Ba2SrBr6 [#189] by r²SCAN → volume 32.7 Å3/atom
W4GaGe [#123] by r²SCAN → density of states within about 0.2 eV of the Fermi energy 0.744 states/eV per atom, direction-averaged Drude plasma frequency 5.294 eV, unscreened plasma energy in the basal plane 4.808 eV, Drude plasma energy ħω_p along the c axis 6.152 eV, direction-averaged ρλ 9.370 10⁻¹⁶ Ω m², ρλ perpendicular to the c-axis 10.43 10⁻¹⁶ Ω m²
MgLu2SiO6 [#148] by PET-OMat-S (machine-learned potential) → GH 80.79 GPa, Hill-averaged Young's modulus 203.1 GPa, C11 307.0 GPa, C12 112.5 GPa, C13 39.48 GPa, C33 269.7 GPa
stannite-type Cu2CdSnS4 by r²SCAN (remark: without LO-TO splitting) → highest phonon wavenumber at q = 0 (without LO–TO splitting) 346 cm-1
Sr2Cr2OSe2F2 [#139], at 12 gigapascals by HSE (remark: doubtful) → calculated bandgap energy 0.43 eV
ordered InAs0.75Sb0.25 [#160], (0001) in-plane biaxial strain of -1.5%, no out-of-plane cell relaxation by N12 (remark: without LO-TO splitting) → highest phonon wavenumber at q = 0 (without LO–TO splitting) 221 cm-1
TiGeAs [#129] by HSE (remark: doubtful: it includes the strain energy of another functional's geometry) → ΔHf -0.60 eV/atom
hexagonal close-packed Lu, (11-20) in-plane biaxial strain of +3%, no out-of-plane cell relaxation by MS2 → density of states within about 0.2 eV of the Fermi energy 1.762 states/eV per atom, avg. Fermi velocity vF 2.817 10⁵ m/s, strain-induced change in total energy 21.72 meV/atom, ⟨σ∥⟩ (tension positive) 4.483 GPa